First-principles data

formula, system, theory, remark, LDOS at E_F (cation plane 1) [per eV per cation], LDOS at E_F (cation plane 2) [per eV per cation], LDOS at E_F (cation plane 3) [per eV per cation], LDOS at E_F (cation plane 4) [per eV per cation], LDOS at E_F (cation plane 5) [per eV per cation], LDOS at E_F (cation plane 6) [per eV per cation]
wurtzite-phase AlN(0001) layer between two tungsten (110) contacts held at the same potential, "8 cation planes thick, bcc W strained to fit the film, abrupt single-domain model, polarized from bottom to top, with one N vacancy in the layer of cation plane 4 from the bottom, one per 42 Å², neutral cell, planes counted from the interface that the polarization points away from", r²SCAN+rVV10, not checked against measurements, 0.010, 0.0010, 0.00021, 0.00020, 5.4e-05, 0.00047
short-circuited Au(001)/PbTiO3(001)/Au(001) capacitor with a tetragonal P4mm film, "film 16 cation planes thick, bottom/top terminal layers TiO2/PbO, fcc Au electrodes adopting the film's in-plane lattice parameter, abrupt, single-domain, polarization directed toward the upper interface, layer count begins at the interface the polarization points away from", r²SCAN+rVV10, not checked against measurements; the electrode is strained by up to 5.7%, 0.018, 0.0052, 0.0013, 0.00029, 6.6e-05, 2.4e-05
a shorted capacitor of wurtzite Al0.67Sc0.33N (0001) between Mo(110) electrodes, "8 cation planes thick, ordered alloy with zigzag chains of the rarer cation, bcc Mo strained to fit the film, abrupt single-domain model, polarized from bottom to top, with one N vacancy in the layer of cation plane 7 from the bottom, one per 83 Å², neutral cell, planes counted from the interface that the polarization points away from", r²SCAN+rVV10, not checked against measurements, 0.042, 0.0051, 0.00069, 0.00014, 0.00033, 0.0017
"capacitor stack at 0 V (film: wurtzite Al0.86Sc0.14N (0001), both electrodes: Mo-terminated MoN (0001))", "8 cation layers, chemically ordered alloy with zigzag chains of the minority cation, NiAs-structured MoN strained to fit the film, sharp single-domain model, layers numbered in the direction of the polarization", r²SCAN+rVV10, not checked against measurements, 0.019, 0.0015, 0.00018, 3.1e-05, 0.00015, 0.00088